rhombohedral CuZnSe2(11-20) (No. 160) (5.8 Å film) was studied in MACE-MPA-0 (machine-learned potential), where its surface energy equals 0.36 J/m2.

Within GGA-PBE, trigonal ZrAlN2(10-10) (No. 164) (10.4 Å film) is found to have a mean distance to the nearest neighbour of 2.061 Å, a distance between the film's outermost nuclei of 9.175 Å and a shortest distance between two atoms of 1.981 Å.